Calculated properties

Formula & Space group & Case & Method & Remark & Result & measured \\
\hline
β-indium monoselenide & P6$_3$/mmc, #194 & - & PBE+D3(BJ) & - & lowest zone-centre optic mode frequency (negative when imaginary) 10.55 cm-1 & - \\
LaAgO$_2$ (lanthanum silver oxide) & R$\bar{3}$m, #166 & - & PET-OMAD-S (machine-learned potential) & - & lowest zone-centre optic mode frequency (negative when imaginary) 82.83 cm-1 & - \\
gamma-silicon nitride & - & - & r²SCAN & - & lowest zone-centre optic mode frequency (negative when imaginary) 319.6 cm-1; average electronic part of the relative permittivity 4.904 & Si3N4 (amorphous): electronic permittivity = 3.8 \\
Fe-Co-Ni compound Fe$_7$Co$_4$Ni$_3$ & P4mm, #99 & - & EAM (force field) & - & lowest zone-centre optic mode frequency (negative when imaginary) 61.71 cm-1 & - \\
Al2SbBi & R3m & - & GGA-PBEsol & - & lowest zone-centre optic mode frequency (negative when imaginary) 39.03 cm-1 & - \\
HgLiTe & Pnma & - & PET-OMat-S (machine-learned potential) & - & lowest zone-centre optic mode frequency (negative when imaginary) 21.27 cm-1 & - \\
CdI2-type tin diselenide & - & - & rev-vdW-DF2 & - & lowest zone-centre optic mode frequency (negative when imaginary) 120.6 cm-1 & - \\
quartz (silica) & P3$_2$21, #154 & -2% (0001) biaxial strain & GGA-PBE & - & lowest zone-centre optic mode frequency (negative when imaginary) 125.2 cm-1 & - \\
fluorite-type Al2Cu & Fm-3m & +3% biaxial strain in the (001) plane, other dimensions held & GGA-PBE & - & lowest zone-centre optic mode frequency (negative when imaginary) 222.2 cm-1 & - \\
ordered Hf$_{0.5}$Zr$_{0.5}$Se$_2$ & - & two-dimensional (2D) nanosheet, uniaxial ε = +3% along the shortest lattice translation & r²SCAN & - & lowest zone-centre optic mode frequency (negative when imaginary) 55.31 cm-1 & - \\
L10 PtZn & - & - & PET-OMat-S (machine-learned potential) & - & lowest zone-centre optic mode frequency (negative when imaginary) 150.5 cm-1 & - \\
BaPI & Cc & +2.4% biaxial strain in the (010) plane & PET-OMat-S (machine-learned potential) & - & lowest zone-centre optic mode frequency (negative when imaginary) 14.19 cm-1 & - \\
Hf$_2$Si$_3$C$_5$ & R3m, #160 & - & GGA-PBE & - & lowest zone-centre optic mode frequency (negative when imaginary) 11.41 cm-1 & - \\
PtCuGa & F-43m & on the lattice of PtCuNi & GGA-PBEsol & - & lowest zone-centre optic mode frequency (negative when imaginary) 157.5 cm-1 & - \\
BiOF & R-3m & -2.4% biaxial strain in the (0001) plane & GGA-PBEsol & - & lowest zone-centre optic mode frequency (negative when imaginary) 69.33 cm-1; average electronic part of the relative permittivity 4.759; directionally averaged long-wavelength refractive index 2.182; n$_e$ − n$_o$ -0.172 & unstrained BiOF (zavaritskite, P4/nmm): refractive index = 2.213 (at 589 nm) \\
tellurium-I & - & - & GGA-PBEsol & - & lowest zone-centre optic mode frequency (negative when imaginary) 80.22 cm-1 & - \\
K$_4$CdP$_2$ (potassium cadmium phosphide) & R$\bar{3}$m, #166 & uniaxial strain ∥ [0001]: +1% & LDA & - & lowest zone-centre optic mode frequency (negative when imaginary) 54.01 cm-1 & - \\
ferroelectric orthorhombic hafnium oxide & - & +1.6% (010) biaxial strain & GGA-PBEsol & - & lowest zone-centre optic mode frequency (negative when imaginary) 118.6 cm-1; average electronic part of the relative permittivity 5.065; directionally averaged long-wavelength refractive index 2.251 & unstrained HfO2 (phase not stated): electronic permittivity = 4 (refractive index squared), refractive index = 1.95 (infrared) \\
BaCaSn2O6 & Pm & - & SevenNet-l3i5 (machine-learned potential) & - & lowest zone-centre optic mode frequency (negative when imaginary) -83.39 cm-1 & - \\
antifluorite lithium telluride & Fm$\bar{3}$m, #225 & under an applied pressure of 6 GPa & r²SCAN & - & lowest zone-centre optic mode frequency (negative when imaginary) 331.0 cm-1; average electronic part of the relative permittivity 4.809; directionally averaged long-wavelength refractive index 2.193; n$_e$ − n$_o$ 0.000 & - \\
ordered Sn$_{0.3}$Ge$_{0.4}$Si$_{0.3}$ & R3m, #160 & - & GGA-PBEsol & - & lowest zone-centre optic mode frequency (negative when imaginary) 34.92 cm-1 & - \\
GaAlO$_3$ (gallium aluminum oxide) & R3c, #161 & under an applied pressure of 2.5 GPa & GGA-PBEsol & - & lowest zone-centre optic mode frequency (negative when imaginary) 192.6 cm-1 & - \\
Cu4InGa3O8 & C2/m & - & LDA & - & lowest zone-centre optic mode frequency (negative when imaginary) 48.42 cm-1 & - \\
CsRbMnH$_6$ (cesium rubidium manganese hydride) & F$\bar{4}$3m, #216 & using the CsKMnH$_6$ cell parameters & GGA-PBEsol & doubtful & lowest zone-centre optic mode frequency (negative when imaginary) 63.12 cm-1 & - \\